Computed values

amorphous 1:1:4 indium-gallium-zinc oxide, O atom (bonded to 1 In, 1 Ga and 1 Zn; 2.71 Å from the defect) at interstitial H (charge +1; as a hydroxyl; nearest metals Zn at 2.4 Å, In at 2.5 Å, Zn at 2.5 Å, In at 2.6 Å and Zn at 2.7 Å) by HSE06 on r²SCAN geometries (remark: such values missed their lab check; a learned potential made the glass; includes a lasting rearrangement of the glass; the sign means little, as η is near 1) → quadrupole coupling C_Q of ¹⁷O -3.01 MHz
α-AlF3(01-12), 5c site, ligand transfer F* + SOCl2 → Cl* + SOFCl, which hands Cl to a top Al atom (originally bonded to 5 F), in-plane supercell area: 1.92 nm2 by rev-vdW-DF2//r²SCAN+rVV10 (remark: r2SCAN+rVV10 missed its lab check on barriers; a higher saddle may lie on the way; a lower path may exist; the barrier may be largely the molecule's release from another site) → activation barrier (from the adsorbed state) 1.44 eV, transition-state energy (relative to the separated reactants) 0.19 eV, reverse barrier (from the adsorbed products) 0.11 eV
gas-phase reaction ZnCpMe → ZnMe + Cp by a collision-limit estimate on ωB97M(2)//PBE0-D3(BJ) (remark: not checked against measurements) → log10 of an upper bound on the high-pressure rate constant in s⁻¹ (200 °C) -16.0, log10 of an upper bound on the high-pressure rate constant in s⁻¹ (300 °C) -9.8, log10 of an upper bound on the high-pressure rate constant in s⁻¹ (400 °C) -5.5
amorphous gallium zinc oxide with an atomic Ga:Zn ratio of 2:1, Ga atom (bonded to 5 O at 1.87 to 2.14 Å), defect-free, melt-quenched sample 5 by LAK on r²SCAN geometries (remark: such values missed their lab check; a learned potential made the glass) → quadrupole coupling C_Q of ⁷¹Ga 13.1 MHz
unfunctionalized (0001) face of hexagonal La2O3, Si atom (in C3H9Si; bonded to 3 C, and to O of the surface) of reacted SiHMe3 (split into C3H9Si (on O) and H (on La)), at a coverage of 0.83/nm² by HSE06 ΔSCF on r²SCAN+rVV10 geometries (remark: not checked against measurements; other products may be lower; a little less sure, as it converged slowly) → core-level Si 2p3/2 binding-energy shift (relative to Si bonded to H and 3 C in gaseous SiHMe3) -0.50 eV
4H-SiC [P63mc], Be on Si's site next to interstitial O, 4H polytype, charge -1, Cs symmetry, local vibrational mode: the highest of 4, mainly a stretch of C-O by r2SCAN → harmonic wavenumber 1280 cm-1, harmonic wavenumber (¹⁸O in place of ¹⁶O at the defect's O) 1252 cm-1, harmonic wavenumber (¹³C in place of ¹²C at a C 1.36 Å from the defect's O) 1251 cm-1
CH2CHCH2-covered Ir(100), periodic surface cell of 1.19 square nanometres by r²SCAN+rVV10//rev-vdW-DF2 (remark: a forced packing, past saturation) → mean formation energy per adsorbate (6.7 per nm², against CH4(g) and H2(g)) 2.82 eV
SiO2(101) (α-cristobalite, 4.9 single silanols/nm²), band of the Mo-O stretch of O bonded to Mo and Si (mixed with the Si-O stretch of O bonded to Mo and Si; one mode per cell) at the reacting site after the step O-MoCl4* + AlMe3 → O-MoMeCl3* + AlMe2Cl (earlier: MoCl5 binds at O-H and loses Cl as HCl), slab model with a cell area of 1.6 nm² by r²SCAN+rVV10 (remark: the product may have lower forms) → mean length of the stretching bonds 1.797 Å, Cartesian force constant between the bond's two atoms (along the bond) 28.6 eV/Å², share of the named motion in the band 51 %
cubic In2O3 (space group Ia-3) in which Mn replaces 3.12% of the In atoms (9.5×10²⁰ cm⁻³), neutral dopants periodically arranged on sites of symmetry 2 with 6-fold oxygen coordination, undoped lattice constants from r2SCAN, SOC omitted by TASK on r²SCAN geometries (remark: not checked against measurements; another form is close in energy, and other methods may prefer it) → magnetic moment per dopant 4 μB, magnetic moment on Mn 3.96 μB, magnetic moment on Mn's neighbors -0.17 μB
bare Si(100) p(2×2) surface with tilted dimers, surface Si atom (bonded to 3 Si, and to Hf of the adsorbate; 0.1 Å below the adsorbate-free surface's top heavy atom; one of 2 alike) beside intact adsorbed Hf(NEtMe)4, at a coverage of 0.42/nm² by HSE06 ΔSCF on r²SCAN+rVV10 geometries (remark: its lab check passed, but had no case like this) → core-level Si 2p3/2 binding energy (from the vacuum level of the adsorbate-free surface, calibrated to one measured line) 103.49 eV, core-level Si 2p3/2 binding-energy shift (relative to the substrate's own line) -0.80 eV
amorphous indium zinc oxide with an atomic In:Zn ratio of 1:5, In atom (bonded to 5 O; 2.73 Å from the defect) at interstitial H (charge +1; as a hydroxyl; nearest metals Zn at 2.4 Å, Zn at 2.5 Å, Zn at 2.5 Å, Zn at 2.6 Å and In at 2.7 Å) by LAK on r²SCAN geometries (remark: such values missed their lab check, which had only other elements; a learned potential made the glass) → quadrupole coupling C_Q of ¹¹⁵In 113 MHz
amorphous Ga-Zn oxide (Ga:Zn = 1:1), Ga atom (bonded to 4 O; 2.74 Å from the defect) at an O vacancy holding two H (charge +2; as one H on metal and a hydroxyl; the missing O was bonded to 2 Ga and 1 Zn; nearest metals Ga at 1.8 Å, Zn at 2.2 Å, Ga at 2.9 Å, Zn at 3.1 Å and Ga at 3.2 Å) by r2SCAN (remark: such values missed their lab check; a learned potential made the glass) → quadrupole coupling C_Q of ⁷¹Ga 9.7 MHz, field-gradient asymmetry η 0.78